Simulation summary

nitrogen vacancy (V_N) in the vicinity of the SiO2/GaN(1-100) interface (1.7 Å into the GaN from interface 1, at a site bonded to 4 Ga) was studied in HSE06 (remark: one site in one model; the defect moves or rebonds away from this site; includes a wider rearrangement of the stack; its rebonding leaves an atom further out short of a bond; this method missed its lab check), where its transition level above valence band of GaN (+3/+2) equals 0.04 eV, its transition level below conduction band of GaN (+3/+2) equals 3.17 eV, its transition level above valence band of amorphous SiO2 (+3/+2) equals 0.93 eV and its transition level below conduction band of amorphous SiO2 (+3/+2) equals 6.54 eV.
an O vacancy near the interface of Al2SiO5 on GaN(0001) (1.1 Å into the amorphous Al2SiO5 from interface 2, the N face, (000-1), of GaN against Al2SiO5, at a site bonded to 2 Al + 1 Si) was studied in HISS (remark: one site in one model; a metastable level in HSE06; a lower structure may be missing; the same calculation in HSE06 missed its lab check), where its transition level above valence band of GaN (+2/+1) equals 3.50 eV.